| formula | case | functional | remark | log10 of the rate constant of the forward reaction in s⁻¹ at 200 °C | log10 of the rate constant of the forward reaction in s⁻¹ at 300 °C | log10 of the rate constant of the forward reaction in s⁻¹ at 400 °C |
|---|---|---|---|---|---|---|
| the reaction Ir(EtCp)(chd)* → Ir(EtCp)* + chd* on Ir(211) precovered with 7.7 CO per nm² | 1.82 nm² cell, chd: 1,3-cyclohexadiene | harmonic transition-state theory on rev-vdW-DF2 | this method missed its lab check on clean surfaces' barriers; an adsorbate's ring lies on the surface, and has nearly left its metal; the barrier may be far too high, as the path may not begin at the reactant's lowest pose; the saddle has no imaginary mode on a rigid slab; may be too fast, as any rise to the separated fragments isn't counted | -2.1 | 0.8 | 2.9 |